Simulation summary

compound; space group; system; functional; remark; WF [eV]
cubic AgInSn(110) surface; F-43m, No. 216; 4.7 Å film; DFT-HSE06; -; 4.24
tetragonal Fe2AgAl3(110) surface; P4/mmm, No. 123; 8.1 Å film; DFT-HSE06; doubtful; 4.52
tetragonal CaNiO3(100) surface; I4/mcm, No. 140; 7.6 Å film; DFT-HSE06; -; 6.03
HfTiPt2Se8; -; Ga substituting for Pt (site 1 of 2) in a sheet, 1 in 4; rMS-RPBEl; -; 5.43